DFT results

a Si dangling bond (backed by three N) near the interface of Si3N4 on the polar faces of Al0.25Ga0.75N, 1.0 Å into the amorphous Si3N4 from interface 2, the N face, (000-1), of Al0.25Ga0.75N against Si3N4, total charge +1, reaction: Si-H + H on an anion → bare Si + H2 | HSE06 (remark: one path at one site in one model; the bonds that change differ from those named; the end is hardly a minimum; not checked against measurements) | relative energy of the final state (zero = isolated neutral dangling bond + H2 gas + hole at E_V of Al0.25Ga0.75N) -2.70 eV